Calculated properties

Compound; Symmetry; System; Method; Remark; Result
RuAl; Pm-3m; free-standing 0.78 nm thick (111) film, 9 atomic layers, both faces Al-terminated, with 6.5 O atoms/nm² adsorbed in an ordered layer on the top face, 300 K, current along [10-1]; PBEsol on rescaled r2SCAN geometries; not checked against measurements; "ballistic conductance per unit width for a Fermi level shift of -0.2 eV 5.07 G₀/nm; ballistic conductance per unit width for a Fermi level shift of -0.1 eV 4.14 G₀/nm; ballistic conductance per unit width for a Fermi level shift of +0.1 eV 4.51 G₀/nm; ballistic conductance per unit width for a Fermi level shift of +0.2 eV 5.21 G₀/nm"
CoAl; Pm-3m; free-standing 1.27 nm thick (100) film, 9 atomic layers, both faces Al-terminated, 300 K, current along [011]; PBEsol; not checked against measurements; "ballistic conductance per unit width for a Fermi level shift of -0.2 eV 9.08 G₀/nm; ballistic conductance per unit width for a Fermi level shift of -0.1 eV 8.97 G₀/nm; ballistic conductance per unit width for a Fermi level shift of +0.1 eV 11.8 G₀/nm; ballistic conductance per unit width for a Fermi level shift of +0.2 eV 14.3 G₀/nm"
Mo; Im-3m; free-standing 0.73 nm thick (111) film, 8 atomic layers, 300 K, current along [1-21]; RPBE on rescaled r2SCAN geometries; not checked against measurements; "ballistic conductance per unit width 7.20 G₀/nm; conductance per unit cross-section in the ballistic limit 0.761 ×10¹⁵ S/m²; ballistic conductance per unit area relative to bulk 0.629; bulk-normalized conductivity (CRTA, same τ as bulk) 0.249"
AlRh; Pm-3m; freestanding 1.05 nm (110) film, slab of 5 atomic layers, ordered H adlayer (8 atoms/nm²) on the top surface, 300 K, transport along [001]; r2SCAN; not checked against measurements; "ballistic conductance per unit width for a Fermi level shift of -0.2 eV 9.05 G₀/nm; ballistic conductance per unit width for a Fermi level shift of -0.1 eV 8.13 G₀/nm; ballistic conductance per unit width for a Fermi level shift of +0.1 eV 7.04 G₀/nm; ballistic conductance per unit width for a Fermi level shift of +0.2 eV 7.09 G₀/nm"
Al; Fm-3m; freestanding 0.23 nm (111) film, 1 monolayer, 300 K, transport along [10-1]; r2SCAN; not checked against measurements; "ballistic conductance per unit width for a Fermi level shift of -0.2 eV 6.19 G₀/nm; ballistic conductance per unit width for a Fermi level shift of -0.1 eV 6.41 G₀/nm; ballistic conductance per unit width for a Fermi level shift of +0.1 eV 6.44 G₀/nm; ballistic conductance per unit width for a Fermi level shift of +0.2 eV 6.32 G₀/nm"
CoSi2; Fm-3m; freestanding 0.71 nm (100) film, conduction along [011] at 300 K, ordered array of 7.1 hydrogen adatoms per nm² on the upper face of 5 atomic layers ending in silicon on both sides; r2SCAN; not checked against measurements; "ballistic conductance per unit width for a Fermi level shift of -0.2 eV 7.87 G₀/nm; ballistic conductance per unit width for a Fermi level shift of -0.1 eV 6.89 G₀/nm; ballistic conductance per unit width for a Fermi level shift of +0.1 eV 6.85 G₀/nm; ballistic conductance per unit width for a Fermi level shift of +0.2 eV 7.07 G₀/nm"
Rh; Fm-3m; freestanding 0.76 nm (100) film, slab of 4 atomic layers, ordered H adlayer (6.9 atoms/nm²) on the top surface, 300 K, transport along [001]; r2SCAN; "not checked against measurements; magnetic here, unlike the bulk, perhaps spuriously; functionals differ widely on its moments"; "ballistic conductance per unit width 15.5 G₀/nm; conductance per unit cross-section in the ballistic limit 1.58 ×10¹⁵ S/m²; ballistic conductance per unit area relative to bulk 0.662; bulk-normalized conductivity (CRTA, same τ as bulk) 0.395; percentage of ballistic conductance carried by majority-spin electrons 38 %; fraction of the adsorbate-free film's ballistic conductance along the same lattice direction 0.889"
Co; Fm-3m; freestanding 0.49 nm (110) film, conduction along [001] at 300 K, 4 atomic planes thick; r2SCAN on rescaled PBEsol geometries; not checked against measurements; "ballistic conductance per unit width for a Fermi level shift of -0.2 eV 8.05 G₀/nm; ballistic conductance per unit width for a Fermi level shift of -0.1 eV 8.45 G₀/nm; ballistic conductance per unit width for a Fermi level shift of +0.1 eV 8.24 G₀/nm; ballistic conductance per unit width for a Fermi level shift of +0.2 eV 8.87 G₀/nm"
Cu; Fm-3m; freestanding 0.62 nm (111) film, slab of 3 atomic layers, ordered Cl adlayer (9 atoms/nm²) on the top surface, 300 K, transport along [10-1]; r2SCAN; "not checked against measurements; the adsorbed atoms are so close that they probably repel and overlap"; "ballistic conductance per unit width 6.90 G₀/nm; conductance per unit cross-section in the ballistic limit 0.863 ×10¹⁵ S/m²; ballistic conductance per unit area relative to bulk 0.735; bulk-normalized conductivity (CRTA, same τ as bulk) 0.530; fraction of the adsorbate-free film's ballistic conductance along the same lattice direction 0.663"
IrAl; Pm-3m; free-standing 1.95 nm thick (100) film, 13 atomic layers, both faces Al-terminated, 300 K, current along [011]; RPBE on rescaled r2SCAN geometries; "not checked against measurements; the relaxation wasn't fully converged"; "ballistic conductance per unit width 9.92 G₀/nm; conductance per unit cross-section in the ballistic limit 0.390 ×10¹⁵ S/m²; ballistic conductance per unit area relative to bulk 1.21; bulk-normalized conductivity (CRTA, same τ as bulk) 0.993; percentage of ballistic conductance carried by majority-spin electrons 59 %"
NiSi2; Fm-3m; freestanding 2.18 nm (111) film, 21-atomic-layer slab, both surfaces Si-terminated, unrelaxed spacing of 0.78 Å to the subsurface Ni layer, T = 300 K, transport along [1-21]; PBEsol on rescaled r2SCAN geometries; not checked against measurements; "ballistic conductance per unit width for a Fermi level shift of -0.2 eV 12.7 G₀/nm; ballistic conductance per unit width for a Fermi level shift of -0.1 eV 13.2 G₀/nm; ballistic conductance per unit width for a Fermi level shift of +0.1 eV 15.7 G₀/nm; ballistic conductance per unit width for a Fermi level shift of +0.2 eV 17.1 G₀/nm"
Al3Sc; Pm-3m; freestanding 0.71 nm (111) film, slab of 3 atomic layers, ordered H adlayer (3.5 atoms/nm²) on the top surface, 300 K, transport along [10-1]; PBEsol on rescaled r2SCAN geometries; not checked against measurements; "ballistic conductance per unit width for a Fermi level shift of -0.2 eV 3.93 G₀/nm; ballistic conductance per unit width for a Fermi level shift of -0.1 eV 3.32 G₀/nm; ballistic conductance per unit width for a Fermi level shift of +0.1 eV 3.51 G₀/nm; ballistic conductance per unit width for a Fermi level shift of +0.2 eV 4.42 G₀/nm"